First-principles data

| Compound | Space group | Case | Functional | Remark | Result |
|---|---|---|---|---|---|
| BiCo2O6 | P-31m | - | r²SCAN+DMFT at 600 K, paramagnetic, with an assumed rate for phonons | with mostly assumed scattering | electrical resistivity at 600 K from dynamical mean-field theory 193 uOhm cm; DMFT Seebeck coefficient at 600 K 42 μV/K |
| NiIrO4 | Cmmm | - | r²SCAN+DMFT at 600 K, paramagnetic, with an assumed rate for phonons | with mostly assumed scattering | electrical resistivity at 600 K from dynamical mean-field theory 218 uOhm cm |
| Mn12Fe17 | I-43m | - | r²SCAN+DMFT at 600 K with a fixed double counting, paramagnetic, with an assumed rate for phonons | - | electrical resistivity at 600 K from dynamical mean-field theory 103 uOhm cm; DMFT Seebeck coefficient at 600 K -10.4 μV/K |
| LaY3Mn4Si4 | P4mm | - | r²SCAN+DMFT at 600 K with a fixed double counting, paramagnetic, with an assumed rate for phonons | - | electrical resistivity at 600 K from dynamical mean-field theory 203 uOhm cm; DMFT Seebeck coefficient at 600 K -10.6 μV/K |
| Sc2Fe3Ga | R-3m | - | r²SCAN+DMFT at 600 K with a fixed double counting, paramagnetic, with an assumed rate for phonons | - | electrical resistivity at 600 K from dynamical mean-field theory 107 uOhm cm |
| Fe3Ir | P4/mmm | - | r²SCAN+DMFT at 600 K with a fixed double counting, paramagnetic, with an assumed rate for phonons | - | electrical resistivity at 600 K from dynamical mean-field theory 70 uOhm cm; DMFT Seebeck coefficient at 600 K 2.1 μV/K |
| tetragonal Mn2B | I4/mcm | - | r²SCAN+DMFT at 600 K with a fixed double counting, paramagnetic, with an assumed rate for phonons | with mostly assumed scattering | electrical resistivity at 600 K from dynamical mean-field theory 37 uOhm cm |
| Pr2Co15Al2 | R-3m | - | r²SCAN+DMFT at 600 K with a fixed double counting, paramagnetic, with an assumed rate for phonons | - | electrical resistivity at 600 K from dynamical mean-field theory 86 uOhm cm |
| FeGa | R-3m | - | r²SCAN+DMFT at 600 K with a fixed double counting, paramagnetic, with an assumed rate for phonons | - | electrical resistivity at 600 K from dynamical mean-field theory 191 uOhm cm; paramagnetic DMFT Seebeck coefficient at 600 K -6 μV/K |
| MnCo5Ga4 | P4/mmm | - | r²SCAN+DMFT at 600 K with a fixed double counting, paramagnetic, with an assumed rate for phonons | - | electrical resistivity at 600 K from dynamical mean-field theory 108 uOhm cm; DMFT Seebeck coefficient at 600 K -22 μV/K |
| cementite (Fe3C) | Pnma | - | r²SCAN+DMFT at 600 K with a fixed double counting, paramagnetic, with an assumed rate for phonons | - | electrical resistivity at 600 K from dynamical mean-field theory 84 uOhm cm |
| Fe3Co4Ga | P-4m2 | double counting: fixed, bands: r2scan, kelvin: 600 | r²SCAN+DMFT at 600 K with a fixed double counting, paramagnetic, with an assumed rate for phonons | - | electrical resistivity at 600 K from dynamical mean-field theory 91 uOhm cm; paramagnetic DMFT Seebeck coefficient at 600 K 0.0 μV/K |
| D03 Fe3Ga | - | - | r²SCAN+DMFT at 600 K with a fixed double counting, paramagnetic, with an assumed rate for phonons | - | electrical resistivity at 600 K from dynamical mean-field theory 182 uOhm cm; paramagnetic DMFT Seebeck coefficient at 600 K -8 μV/K |
| Mn5Fe3 | Cmmm | - | r²SCAN+DMFT at 600 K with a fixed double counting, paramagnetic, with an assumed rate for phonons | - | electrical resistivity at 600 K from dynamical mean-field theory 63.2 uOhm cm; paramagnetic DMFT Seebeck coefficient at 600 K -1 μV/K |
| VFe14Ge | Cmmm | - | r²SCAN+DMFT at 600 K with a fixed double counting, paramagnetic, with an assumed rate for phonons | - | electrical resistivity at 600 K from dynamical mean-field theory 101 uOhm cm; paramagnetic DMFT Seebeck coefficient at 600 K 0.0 μV/K |
| Fe8Co2Si | C2/m | - | r²SCAN+DMFT at 600 K with a fixed double counting, paramagnetic, with an assumed rate for phonons | - | electrical resistivity at 600 K from dynamical mean-field theory 99 uOhm cm; DMFT Seebeck coefficient at 600 K -1.1 μV/K |
| Fe7Co4Ga | P4/mmm | double counting: fixed, bands: r2scan, kelvin: 600 | r²SCAN+DMFT at 600 K with a fixed double counting, paramagnetic, with an assumed rate for phonons | - | electrical resistivity at 600 K from dynamical mean-field theory 111 uOhm cm; paramagnetic DMFT Seebeck coefficient at 600 K -6 μV/K |
| Mn3CoSi4 | R3 | - | r²SCAN+DMFT at 600 K with a fixed double counting, paramagnetic, with an assumed rate for phonons | with mostly assumed scattering | electrical resistivity at 600 K from dynamical mean-field theory 201 uOhm cm |